Simulation summary

La4Ga6IF in #160
functional: r2SCAN+rVV10
cell volume per atom: 24.8 Å3/atom

Sc6Zr2WC8 in #148
functional: r²SCAN
cell volume per atom: 13.3 Å3/atom

Yb6Nb13C18 in #166
functional: r²SCAN
cell volume per atom: 12.4 Å3/atom

TaMo3Se2S6 in #25
functional: r2SCAN+rVV10
cell volume per atom: 19.0 Å3/atom